DFT results

Within HSE06 hybrid DFT, Al₆NbTi (#123) (remark: doubtful: it includes the strain energy of another functional's geometry) is found to have an energy of mixing from TiAl3 and NbAl3 in the Pm-3m structure of 0.129 meV/atom.